Simulation summary

zincblende InP, silicon–vacancy defect pair (Si_In–Vac_In), charge -1, spin 1/2, about C1 symmetry, nucleus: P with 3 In at 2.51 to 2.53 Å, 3.95 Å from the atom with the most spin by HSE (remark: the isotropic part lacks core polarization) => principal ³¹P hyperfine value (smallest in size) 61.0 MHz, principal ³¹P hyperfine value (middle in size) 61.6 MHz, principal ³¹P hyperfine value (largest in size) 85.7 MHz
cubic GaP, platinum-for-gallium substitution, charge +1, spin 1, about Cs symmetry, nucleus: P with 4 Ga at 2.35 to 2.36 Å, 5.96 Å from the atom with the most spin, mean of 2 alike by HSE (remark: the ground state is unsure; the isotropic part lacks core polarization) => principal ³¹P hyperfine value (smallest in size) 9.23 MHz, principal ³¹P hyperfine value (middle in size) 9.69 MHz, principal ³¹P hyperfine value (largest in size) 31.6 MHz
HfSiO4 (I41/amd), La on Hf's site next to P on Si's site, charge +1, spin 1/2, about C2v symmetry, nucleus: P with 4 O at 1.53 to 1.54 Å, part of the defect, 5.31 Å from the atom with the most spin by HSE (remark: the isotropic part lacks core polarization) => principal ³¹P hyperfine value (smallest in size) -0.09 MHz, principal ³¹P hyperfine value (middle in size) 0.24 MHz, principal ³¹P hyperfine value (largest in size) -0.48 MHz